DFT results

* FeScGeSe5 (space group P-1): r2SCAN+rVV10 formation energy -0.75 eV per atom
* TiVO2 (space group P-6): HSE computed band gap 0.25 eV